[DFT-PBEsol] interfacial diffusion of F at the Cu(111)/β-Si3N4(0001) coincidence interface, matched at 9:1 surface cells, rotated by 0°, Si3N4 strained by -0.3% and -0.3% (remark: the same calculation in r2SCAN missed its lab check; an idealized interface): F_Cu–V_Cu pair migration barrier along [-101] = 2.16 eV, F_Cu–V_Cu pair migration barrier along [1-21] = 2.16 eV, activation energy for migration of interstitial F along [-101] = 1.86 eV, activation energy for migration of interstitial F along [1-21] = 1.86 eV